Calculations on Ni4Si5 (P63/mmc) (no spin) with r²SCAN yield an energy of formation of -0.37 eV/atom.